Computed values

Task: estimate the r²SCAN+rVV10 result for a surface O atom (bonded to 2 Hf, and to Si of the adsorbate; accepting an H bond from O; 0.3 Å below the adsorbate-free surface's top heavy atom) beside intact adsorbed SiF4 on aminated monoclinic HfO2(001), with 3.8 bridging NH2 and 3.8 bridging OH per nm² (coverage 0.95 per nm²) (remark: the surface is metastable, as it has a lower form).
Answer: length of the shortest oxygen–hafnium bond 2.12 angstrom, max. O-Hf bond distance 2.13 angstrom, interatomic distance of the O-Si bond (substrate to adsorbate) 1.71 angstrom and H···A contact length of the accepted hydrogen bond (D = O) 1.70 angstrom